Computed values

[rVV10] C6H4INO (space group P21, monoclinic) (remark: doubtful): me* = 2.38 m0